With DFT-r2SCAN, we obtain for the Mg-C pair (Mg on Mo's site and interstitial C) in Mo [Im-3m] (108-site supercell, 3.50 Å apart, sharing 2 host neighbours, C beside 6 Mo) (remark: not checked against measurements; the interaction reaches far, so further shells and periodic images may matter) a binding energy of the complex (positive if association is favoured) of 0.245 eV.